[r2SCAN+rVV10] Ti2Bi [I4/mmm], no spin: D_calc = 8.38 g/cc, cohesive energy (E_coh) = 4.34 eV atom⁻¹, density of states at the Fermi level = 1.03 per eV per atom
[DFT (r2SCAN)] Cu2In2SeS3 [C2]: D_calc = 5.02 g/cc, energy relative to the most stable decomposition products = 3 meV atom⁻¹, cohesive energy (E_coh) = 3.61 eV atom⁻¹
[r2SCAN+U] CuCrO4 [Cmcm]: D_calc = 4.23 g/cc, energy relative to the most stable decomposition products = -36 meV atom⁻¹
[r2SCAN+rVV10] Ag2CdSiSe4 [I-42m]: D_calc = 5.52 g/cc, energy relative to the most stable decomposition products = 30 meV atom⁻¹, cohesive energy (E_coh) = 3.32 eV atom⁻¹
[DFT (r2SCAN)] alpha-CoSO4: D_calc = 3.87 g/cc, energy relative to the most stable decomposition products = -75 meV atom⁻¹, cohesive energy (E_coh) = 4.58 eV atom⁻¹; vs expt.: density 3.87 g/cm³ (low-temperature orthorhombic, NiSO4 type, powder, 298 K)
[DFT (r2SCAN)] Sr3Bi5O12 [Ia-3d]: D_calc = 7.22 g/cc, energy relative to the most stable decomposition products = 129 meV atom⁻¹, cohesive energy (E_coh) = 4.24 eV atom⁻¹, density of states at the Fermi level = 0.23 per eV per atom
[DFT (r2SCAN)] LiNb2O5 [Cc]: D_calc = 4.90 g/cc, energy relative to the most stable decomposition products = 77 meV atom⁻¹, cohesive energy (E_coh) = 6.30 eV atom⁻¹
[DFT (r2SCAN)] YCo2Ga3 [P6/mmm]: D_calc = 7.44 g/cc, energy relative to the most stable decomposition products = 51 meV atom⁻¹, cohesive energy (E_coh) = 4.09 eV atom⁻¹, density of states at the Fermi level = 0.44 per eV per atom
[DFT (r2SCAN)] Rh4SnSb12 [Im-3]: D_calc = 8.03 g/cc, energy relative to the most stable decomposition products = 76 meV atom⁻¹, cohesive energy (E_coh) = 3.59 eV atom⁻¹, density of states at the Fermi level = 0.32 per eV per atom
[DFT (r2SCAN)] Ga2Ge2S5 [Pna21]: D_calc = 3.59 g/cc, energy relative to the most stable decomposition products = 23 meV atom⁻¹, cohesive energy (E_coh) = 3.70 eV atom⁻¹
[DFT (r2SCAN)] Sr2Ga3Si [P-6m2]: D_calc = 4.61 g/cc, energy relative to the most stable decomposition products = 33 meV atom⁻¹, cohesive energy (E_coh) = 3.37 eV atom⁻¹, density of states at the Fermi level = 0.36 per eV per atom
[r2SCAN+U] GaMoF6 [R-3]: D_calc = 4.56 g/cc, energy relative to the most stable decomposition products = -5 meV atom⁻¹
[DFT (r2SCAN)] Ta5Si3N [P6_3/mcm]: D_calc = 12.96 g/cc, energy relative to the most stable decomposition products = 57 meV atom⁻¹, cohesive energy (E_coh) = 7.22 eV atom⁻¹, density of states at the Fermi level = 0.33 per eV per atom
[DFT (r2SCAN)] Na2AgP [Cmcm]: D_calc = 3.58 g/cc, energy relative to the most stable decomposition products = -58 meV atom⁻¹, cohesive energy (E_coh) = 2.53 eV atom⁻¹
[DFT (r2SCAN)] Cd5ZnO6 [C2/m]: D_calc = 8.02 g/cc, energy relative to the most stable decomposition products = 43 meV atom⁻¹, cohesive energy (E_coh) = 3.27 eV atom⁻¹
[rev-vdW-DF2] GeI2 [R-3m]: D_calc = 5.03 g/cc, energy relative to the most stable decomposition products = -133 meV atom⁻¹